Calculated properties

At the rSCAN level, HgI (P63mc) (remark: doubtful) shows a density of electronic states g(E) within roughly 0.2 eV on either side of the Fermi level of 0.410 states/eV per atom and a Fermi-surface average of v_F of 3.407 10⁵ m/s.
At the GGA-PBE level, tetragonal Sc2AlGaAs4 (P4/mmm) shows a volume per atom of 20 Å³/atom.
At the GGA-PBE level, tetragonal strontium titanate (SrTiO3) (P4mm) (+1.6% isotropic strain within the (001) plane) (remark: doubtful: it includes the strain energy of another functional's geometry) shows a strain energy of -2.737 meV per atom.
At the GGA-PBE level, orthorhombic Fe2Ge3Si (Fmm2) (strained +3% in shear between [001] and [010]) shows a calculated energy band gap of 0.0 eV.